Computed values

When SiH2(NEt2)2 adsorbed on a free monolayer of MoS2, with one top S in 16 missing (molecular adsorption, coverage 0.72 nm⁻²) is calculated with RPBE-D3//r2SCAN+rVV10 (remark: not checked against measurements; the gap nearly closes, so it's sensitive to the cell and method), the adsorption energy (negative if bound) is -0.83 eV.

When C on N's site next to Ti on Al's site in wurtzite AlN in P63mc (in its lowest form at each charge) is calculated with DD-r2SCAN (remark: not checked against measurements), the ε(+/0) − Ev is 1.20 eV, the pressure coefficient of ε(+1/0) − EV is 0 meV/GPa and the pressure derivative of the (+1/0) level depth below the conduction-band minimum is 44 meV/GPa.

We ran HSE on As on O's site in Pb2ZrTiO6 in R3m (on the 9b site with 1 Zr + 1 Ti + 1 Pb neighbours at a mean 2.19 Å) and found that its r_min(As–O), charge state q = +5 is 1.76 Å, its magnitude of the As displacement from its lattice site for defect charge +5 is 1.90 Å, its r_min(As–O), charge state q = +3 is 1.81 Å, its magnitude of the As displacement from its lattice site for defect charge +3 is 0.95 Å, its r_min(As–Ti), charge state q = -1 is 2.37 Å and its magnitude of the As displacement from its lattice site for defect charge -1 is 0.25 Å.

When a surface O atom (bonded to 3 Hf; 1.7 Å below the surface's top heavy atom; one of 4 alike) of fluorinated m-HfO2(001) with 7.6 bridging F/nm² is calculated with PBEsol ΔSCF on r2SCAN+rVV10 geometries (remark: its lab check passed, but had no case like this; one of several forms of this termination; the surface is metastable, as it has a lower form), the vacuum-referenced O 1s core-level binding energy calibrated against one experimental peak is 536.46 eV and the O 1s CLS relative to the substrate component is -0.06 eV.

We ran optB88-vdW//rev-vdW-DF2 on Pt(CH2)(a) → Pt(a) + CH2(a) on the (111) face of platinum (remark: the same calculation in rev-vdW-DF2 missed its lab check) and found that its activation energy from the adsorbed reactant is 0.76 eV.

We ran r2SCAN+rVV10 on the reaction Co* + Cl* + HBr(g) → CoBr* + HCl(g) at a top Co atom (originally bonded to 5 Cl) on CoCl2(10-14) (1.49 nm² cell) (remark: not checked against measurements) and found that its reaction energy of the ligand's uptake is -0.13 eV.

When an O atom (bonded to 3 In and 1 Zn at 1.92 to 2.33 Å) in low-density amorphous InGaZnO4 (5.53 g/cm³) (pristine structure from quench run 8) is calculated with HSE06 on r2SCAN geometries (remark: such values missed their lab check; a learned potential made the glass; the sign means little, as η is near 1), the C_Q (e²qQ/h) of ¹⁷O is -1.95 MHz.

When SiH2F2_ads → SiHF2_ads + H_ads on silicon-terminated Mo3Si(110) is calculated with optB88-vdW//rev-vdW-DF2 (remark: not checked against measurements), the reaction energy with each species adsorbed separately is 0.38 eV.